ScSe (P-6m2) | r2SCAN meta-GGA | calculated band gap: 0.00 eV
In2GaP3 (#119) | r2SCAN meta-GGA | volume: 23.8 Å³/atom
YZr2 (#166) | rSCAN | density of states within about 0.2 eV of the Fermi level: 1.298 states/eV per atom | mean Fermi velocity: 2.616 10⁵ m/s
B5NAs4 (Imm2) | HSE06 hybrid DFT | energy of formation: -0.02 eV/atom
Na4AuBr3 (#65) | LDA (VWN) | calculated band gap: 2.42 eV
Ba4S3Se (#221) | GGA-PBEsol | volume: 32.6 Å³/atom
Ba3GeSe5 (#140) | r2SCAN meta-GGA (remark: without LO-TO splitting) | top optical phonon: 299 cm-1
V2Ga (#139), cell parameters taken from V2Al | GGA-PBEsol | resistivity times mean free path, ρλ (along c): 44.90 10⁻¹⁶ Ω m²